First-principles data

Compound, Space group, Functional, Result
Cs2NaFe(CN)6, P21/c, r²SCAN, elastic constant (C11) 25.3 GPa; elastic constant (C12) 19.1 GPa; elastic constant (C13) 13.6 GPa; elastic constant (C22) 30.0 GPa; elastic constant (C23) 12.7 GPa; elastic constant (C33) 42.3 GPa
Ti4V(PO4)6, R-3, r²SCAN+U, energy of formation -2.80 eV per atom
K2SnSe3, P-1, r²SCAN+rVV10, "band centre from the valence band top (filled shells, Se 4p) -1.26 eV"
tetragonal FeIr4Ga3, P4/mmm, r²SCAN, nearest neighbours (Ir–Ga) 2.61 Å; nearest neighbours (Fe–Ir) 2.62 Å
orthorhombic K2AuBi, Cmcm, r²SCAN+rVV10, shear modulus 8.3 GPa; Young's modulus 21.6 GPa; Poisson ratio 0.31; density 5.87 g/cm³; hydrostatic bulk modulus 17.6 GPa; universal anisotropy index 2.3
Na2CeMgTe4, P2/m, r²SCAN+rVV10, energy above hull 48 meV/atom; cohesive energy 3.52 eV/atom; density 4.91 g/cm³; formation energy with spin-orbit coupling -1.214 eV/atom
CaAuZnSi2, I-4m2, r²SCAN, interband ε2 (3 eV) 23; interband ε2 (5 eV) 6.6
VRh4Zn2Ge, P4/mmm, r²SCAN, largest spin moment within a sphere 1.28 μB
ZrIn3, I4/mmm, r²SCAN, states at the Fermi level 0.32 per eV per atom
Sc3CoGe2, Pnma, r²SCAN, mean Bader basin volume (Sc) 12.1 Å³; mean Bader basin volume (Co) 17.9 Å³; mean Bader basin volume (Ge) 28.0 Å³
rhombohedral Ag8SF6, R-3, r²SCAN, bulk over shear modulus 14.2; longitudinal sound speed 3.36 km/s; transverse sound speed 0.85 km/s; mean sound speed 0.97 km/s; Debye temperature 115 K; minimum lattice thermal conductivity 0.45 W/(m K)
triclinic Ca2As2O7, P-1, r²SCAN shifted to the HSE06 gap, onset of direct absorption at 1 per μm 5.71 eV; calculated onset above band gap 0.17 eV; onset of direct absorption at 10 per μm 6.52 eV; direct absorption at 589 nm 0.00 per μm; efficiency of an ideal solar cell 0.5 μm thick by direct absorption 0.0 %